Computed values

We ran r2SCAN+U on o-dysprosium manganite (evaluated at temperature T = 300 K) and found that its lattice contribution to the thermal conductivity is 5.6 W m-1 K-1, its κL (isotopically pure) is 5.7 W m-1 K-1, its lattice thermal conductivity at a grain size of 100 nm is 4.0 W m-1 K-1, its lattice thermal diffusivity (D_lat) is 2.0 mm²/s, its CV is 2.89 MJ/(m³ K) and its anharmonic phonon linewidth as a percentage of phonon frequency (weighted by heat capacity) is 1.9.
We ran DFT-r2SCAN on Ag6SeSF2 in P1 (remark: signs depend on the cell's orientation) and found that its piezoelectric stress coefficient e11 is 0.06 C m⁻², its piezoelectric stress coefficient e12 is -0.05 C m⁻², its piezoelectric stress coefficient e13 is 0.10 C m⁻², its piezoelectric stress coefficient e14 is 0.08 C m⁻², its piezoelectric stress coefficient e15 is 0.04 C m⁻² and its piezoelectric stress coefficient e16 is -0.25 C m⁻².